Calculated properties

reaction Mo(C6H6)* + O* → Mo(cyclo[CCHCHCHCHCH])* + OH* on Mo(111); r2SCAN+rVV10//rev-vdW-DF2 (remark: the same calculation in rev-vdW-DF2 missed its lab check); reaction barrier referenced to the separately adsorbed reactants 1.30 eV
SiBr2N(CH3)2 adsorbate on (021)-oriented C49 TiSi2 terminated by its Si plane (lattice constants a < c < b); rev-vdW-DF2 (remark: some starts fell apart, so it may be short-lived); nearest-neighbour N_ads–Si_surf distance 1.98 Å; nearest-neighbour Si_ads–Ti_surf distance 2.60 Å; shortest bond between an Si atom of the adsorbate and an Si atom of the surface 2.81 Å; length of the C–N bond in the adsorbed state 1.49 Å; length of the N–Si bond in the adsorbed state 1.94 Å; largest Si-Br bond length inside the adsorbate 2.37 Å